DFT results

compound & symmetry & theory & remark & GaAsO4–AlAsO4 mixing energy (I41/amd endmembers as reference) [meV per atom] \\
\hline
GaAlAs2O8 & I-4m2 & r2SCAN+D3(BJ) & doubtful: the cell and its end members may not have kept one structure & 2.401 \\